Calculated properties

formula & space group & theory & average interband contribution to Im(ε) in the 800–2500 nm range \\
\hline
Zr6CoSn2 & P-62m & r²SCAN & 28 \\
Mg4AgAu15 & P4/mmm & r²SCAN & 19 \\
BaRh$_{4}$B & P6/mmm, #191 & r²SCAN & 44 \\
Ti$_{5}$Fe$_{4}$Ir & P4/mmm, #123 & r²SCAN & 34 \\
LaCu$_{2}$Al$_{5}$ & Immm, #71 & r²SCAN & 38 \\
BaMg$_{2}$PtIn & I4mm, #107 & r²SCAN & 36 \\
MoIrPt2 & Pmm2 & r²SCAN & 56 \\
LaNi$_{2}$Ga$_{3}$ & Cmcm, #63 & r²SCAN & 33 \\
Ca$_{3}$La$_{5}$Se$_{8}$ & R$\bar{3}$m, #166 & r2SCAN+rVV10 & 7.1 \\
CuAl & Pmma, #51 & r²SCAN & 47 \\
Sc2Pd5Au & Pbam & r²SCAN & 6.9 \\
LiLaZn2Ge2 & P-3m1 & r²SCAN & 21 \\
ZrNiAl-type HfRuP & - & r²SCAN & 28 \\
Ba$_{2}$Al$_{3}$Si & Pmm2, #25 & r²SCAN & 10 \\
YFe$_{6}$Si$_{6}$ & P6/mmm, #191 & r²SCAN & 35 \\
La4GaPS2 & P2/m, no. 10 & r2SCAN+rVV10 & 21 \\
La$_{2}$Au$_{2}$Ge$_{3}$ & Cmcm, #63 & r²SCAN & 31 \\
TiNiCu & Pnma & r²SCAN & 18 \\
Hf$_{6}$IrSn$_{2}$ & P$\bar{6}$2m, #189 & r²SCAN & 26 \\
Mg$_{3}$IrIn$_{3}$Ge$_{2}$ & P$\bar{6}$2m, #189 & r²SCAN & 17 \\
Ca$_{3}$Al$_{4}$Si$_{6}$ & P$\bar{3}$m1, #164 & r²SCAN & 6.3 \\
FeCoB$_{2}$ & Pmn2$_{1}$, #31 & r²SCAN & 36 \\
Ba2Pd5P4 & Fmmm & r²SCAN & 25 \\
ZrIrPtCu & Pmmm & r²SCAN & 19 \\